Simulation summary

Within DFT-HSE06, Hf_Co in Co in Fm-3m (12.5% Hf) is found to have a density of states within about 0.4 eV of the Fermi level of 0.241 states/eV per atom, a spin polarisation near the Fermi level of 46.45 %, a net spin moment of the cell of 11.32 μB and a largest spin moment on one atom of 1.848 μB.

Within DFT-PBEsol, Au_Rh (next to 2 Cu, 6 Mg and 6 Rh) in CuMg5Rh6 in C2/m (1 in 12) is found to have a substitution energy of -0.8 eV.

GaB4AsP3Sb in P1 was studied in DFT-PBEsol, where its volume equals 15 Å³/atom.

A neutral Pt-on-Bi antisite in Sc6PtBi2 in P31m (27-atom cell, from the pure elements) was studied in DFT-HSE06 (remark: doubtful: it includes the strain energy of another functional's geometry), where its formation energy equals -0.7 eV.